Crystal & Space group & Theory & Result \\
\hline
Cs$_3$TbDy$_2$Se$_6$ & C2/m, No. 12 & r²SCAN+rVV10 shifted to the HSE06 gap & refractive index at long wavelengths 2.29; electronic permittivity 5.23; refractive index at 589 nm 2.43; birefringence at long wavelengths 0.071; birefringence at 589 nm 0.100; Abbe number 11 \\
Cu$_5$AgZn$_6$ & Cmmm, No. 65 & r²SCAN & bulk modulus 128 GPa \\